First-principles data

compound	symmetry	system	theory	remark	result
near-interface O vacancy in the Al-doped HfO2/SiO2/Si(001) gate stack	-	0.2 Å into the amorphous HfO2 from interface 3, the second interface of SiO2 with HfO2, total charge 0, reaction: the O vacancy + H2 → 2 H on its cations	r²SCAN + transition-state theory with a kT/h prefactor	one path at one site in one model; may include a change elsewhere in the stack; not checked against measurements	log10 of the zero-point-corrected forward rate per second (at 125 °C) 9.5; log10 of the zero-point-corrected forward rate per second (at 400 °C) 11.1; log10 of the zero-point-corrected reverse rate per second (at 125 °C) 9.4; log10 of the zero-point-corrected reverse rate per second (at 400 °C) 11.1
GeH4 adsorbed on Si(100)-(2×1), with one NH2 and one H on each dimer, and every NH2 on the same side of the row	-	coverage 0.85 per nm², intact	ωB97M-V//r²SCAN+rVV10	not checked against measurements	adsorption energy (negative if bound) -0.24 eV
Si3N4 on the polar faces of Al0.25Ga0.75N	-	Si atom (bonded to 4 N at 1.71 to 1.81 Å; 1.8 Å from the defect's centre; 4.3 Å into the amorphous Si3N4 from the interface at the N face (000-1) of Al0.25Ga0.75N) at an N dangling bond (backed by two Si) (charge +1; 3.4 Å into the amorphous Si3N4 from the interface at the N face (000-1) of Al0.25Ga0.75N) in a stack	PBEsol ΔSCF on HSE06 geometries	atoms' shifts narrowly missed their lab check; one small model of the interface; the defect has rebonded away from its first site; the frozen core made Si's shifts 12% too large in test molecules	core-level Si 2p binding-energy shift (relative to the mean line inside the amorphous Si3N4 without the defect) 0.62 eV; initial-state part of the Si 2p shift (relative to the mean line inside the amorphous Si3N4 without the defect) 0.68 eV; final-state (screening) part of the Si 2p shift (relative to the mean line inside the amorphous Si3N4 without the defect) -0.06 eV
Ga3AlP4	P-43m	Ta on Ga's site, an ordered alloy	HSE	spin-orbit coupling matters here, and is left out; less sure for a partly filled d or f shell; a charge may not be stable	transition level above valence band (0/-1) 2.22 eV; transition level below conduction band (0/-1) 0.07 eV
amorphous InGaZnO_x (In/Ga/Zn molar ratio 1/1/2)	-	In atom (bonded to 6 O; 2.97 Å from the defect) at interstitial H (charge +1; as a hydroxyl; nearest metals Zn at 2.4 Å, Zn at 2.6 Å, Zn at 2.8 Å, Ga at 2.9 Å and In at 3.0 Å)	r²SCAN	such values missed their lab check, which had only other elements; a learned potential made the glass; includes a lasting rearrangement of the glass	quadrupole coupling C_Q of ¹¹⁵In 232 MHz; field-gradient asymmetry η 0.13
low-density a-InGaZnO4 (ρ = 5.53 g/cm³)	-	O atom (bonded to 1 In, 1 Ga and 1 Zn; to 1 In, 1 Ga and 2 Zn without the defect; 3.26 Å from the defect) at an O vacancy (charge +2; the missing O was bonded to 1 In, 1 Ga and 2 Zn; nearest metals Zn at 1.5 Å, Ga at 2.3 Å, In at 2.4 Å, Ga at 3.2 Å and Zn at 3.3 Å)	r²SCAN	not checked against measurements; a learned potential made the glass; without the cell's charged background, about 0.2 eV higher per unit of positive charge; with the core hole its sign may differ	initial-state O 1s binding-energy shift (relative to its element's mean in the defect-free film) -0.03 eV; initial-state O 1s binding-energy shift (relative to the same atom without the defect) -0.22 eV
alpha-quartz GeO2	-	gold at an interstitial site	DD-RSH-CAM	a lower state may be missing; spin-orbit coupling matters here, and is left out; less sure for a partly filled d or f shell; the carriers may be the host's own; a charge may not be stable; the host's gap may be too wide; this method missed its lab check	transition level above valence band (+4/+3) 0.96 eV; transition level below conduction band (+4/+3) 7.42 eV; transition level above valence band (+3/+2) 1.81 eV; transition level below conduction band (+3/+2) 6.56 eV
hydroxylated monoclinic HfO2(001), with 7.6 bridging OH per nm²	-	etch step *Hf + *OH + HF(g) + NH3(g) → *Hf-F + H2O(g) + NH3(g) (HF turning OH into H2O, with NH3 as the proton's relay), 1.06 nm² cell	r²SCAN+rVV10	the saddle covers only a later part of the step	zero-point correction to the activation barrier (from the start of the path) -0.10 eV; zero-point correction to the transition-state energy (relative to the separated reactants) 0.13 eV
clean InN(0001)-(2×2) with In adatoms	-	neutral As atom on N's site, 1.30 nm² cell	rev-vdW-DF2//r²SCAN+rVV10	r2SCAN+rVV10 missed its lab check; includes a rearrangement of the surface	segregation energy from the sixth atomic layer to the fourth atomic layer (negative if favourable) -0.30 eV
Al3Sc	Pm-3m	randomly placed Mo atoms on Sc sites, 2.9 per 100 lattice sites, or 12% of the Sc sites	GGA-PBEsol	-	density of states at the Fermi level 0.36 states/(eV atom)
(0001)-oriented wurtzite AlN between short-circuited titanium-terminated TiN(111) electrodes	-	8 cation planes thick, rock-salt TiN strained to fit the film, abrupt single-domain model, with 1 N added for each outermost cation at its top interface, polarized toward the top interface, planes counted from the interface that the polarization points away from	r²SCAN+rVV10	not checked against measurements	density of states at the Fermi level in cation plane 7 0.00063 per eV per cation; density of states at the Fermi level in cation plane 8 0.0049 per eV per cation
α-Al2O3	No. 167	substitutional silver on the aluminum site, net spin 1 μB at charge +1 and 2 μB at charge 0	r²SCAN	-	mass-weighted displacement ΔQ between the charge states (+1/0) 1.25 amu^½ Å; largest displacement of an atom between the charge states (+1/0) 0.09 Å
cyclo[CH(SiI3)CHCHCHCH]* + * → cyclo[CH(SiI2)CHCHCHCH]* + I* on CoSi2(110) (Co/Si-terminated)	-	-	harmonic transition-state theory on optB88-vdW//rev-vdW-DF2	the same calculation in rev-vdW-DF2 missed its lab check on barriers; DFT didn't follow the whole path	log10 of the forward rate constant in s⁻¹ (200 °C) 8.2; log10 of the forward rate constant in s⁻¹ (300 °C) 9.0; log10 of the forward rate constant in s⁻¹ (400 °C) 9.6; log10 of the backward rate constant in s⁻¹ (300 °C, per site at unit coverages) -3.0; log10 of the reaction probability per collision from the gas (300 °C) 0.0
α-GaN	-	substitutional silver on the gallium site, charge -1, spin 1/2, about C3v symmetry, nucleus: N with 3 Ga at 1.92 to 1.93 Å and 1 Ag at 2.14 Å, with the most spin	HSE	-	principal ¹⁴N hyperfine value (smallest in size) 11.9 MHz; principal ¹⁴N hyperfine value (middle in size) 11.9 MHz; principal ¹⁴N hyperfine value (largest in size) 72.2 MHz; core-polarization part of the isotropic ¹⁴N hyperfine coupling -20.4 MHz
(2×2) reconstruction of clean InAs(111)B	-	neutral C atom on As's site, 1.92 nm² cell	HSE06-D3(BJ)//r²SCAN+rVV10	r2SCAN+rVV10 missed its lab check	segregation energy from the fifth atomic layer to an adatom's place (negative if favourable) -0.88 eV; segregation energy from the fifth atomic layer to the top atomic layer (a site that bears an adatom) (negative if favourable) 0.01 eV; segregation energy from the fifth atomic layer to the top atomic layer (a threefold site) (negative if favourable) -0.11 eV; segregation energy from the fifth atomic layer to the third atomic layer (negative if favourable) -0.24 eV
gaseous W(CO)5(SMe2)	-	name: pentacarbonyl(dimethyl sulfide)tungsten	binary-encounter-Bethe (BEB) theory on Hartree-Fock orbitals with an ωB97M-V threshold	not checked against measurements	total electron-impact ionization cross section at 50 eV 24.6 Å²; total electron-impact ionization cross section at 70 eV 26.8 Å²; total electron-impact ionization cross section at 100 eV 26.7 Å²; total electron-impact ionization cross section at 200 eV 22.0 Å²; total electron-impact ionization cross section at 500 eV 13.4 Å²; total electron-impact ionization cross section at 1000 eV 8.21 Å²